DFT results

According to DFT (PBEsol), As1 Cl3 Zn3 (space group #6) has a CBM effective mass of 0.22 m₀.
At the r2SCAN meta-GGA level, Ag3 La2 Pt4 Zn1 (space group #21) shows a V/N of 20.5 Å^3/atom.